According to r²SCAN, Cu3GaN in #221 (P = 10 GPa) has a D(E) averaged from about 0.2 eV below to about 0.2 eV above EF of 0.349 states/eV per atom.

At the PBE level, BiRuFe2O6 in #146 shows a D(E) averaged from about 0.2 eV below to about 0.2 eV above EF of 0.561 states/eV per atom, an electron spin polarization in an energy window around EF of -87.34 % and a maximum local spin moment of 3.635 Bohr magnetons.

At the r²SCAN level, CSi3 in P-4m2 (+2.25% shear strain between [100] and [001]) shows a D(E) averaged from about 0.2 eV below to about 0.2 eV above EF of 0.103 states/eV per atom.

At the rev-vdW-DF2 level, Zr4GeAlC2 in #187 shows a D(E) averaged from about 0.2 eV below to about 0.2 eV above EF of 0.361 states/eV per atom.

At the LAK level, ZrNb2N3 in #71 (in the TaNb2N3 lattice) shows a D(E) averaged from about 0.2 eV below to about 0.2 eV above EF of 0.365 states/eV per atom.

At the WC level, L12 LuGa3 (+4.5% axial strain along [111] at fixed cross-section) shows a D(E) averaged from about 0.2 eV below to about 0.2 eV above EF of 0.386 states/eV per atom and a Fermi velocity averaged over the Fermi surface of 7.705 10⁵ m/s.

According to r²SCAN, PdPt2 in #164 has a D(E) averaged from about 0.2 eV below to about 0.2 eV above EF of 1.816 states/eV per atom and a Fermi velocity averaged over the Fermi surface of 3.567 10⁵ m/s.

At the WC level, ordered Zr0.5Ti0.5N in #59 shows a D(E) averaged from about 0.2 eV below to about 0.2 eV above EF of 0.392 states/eV per atom.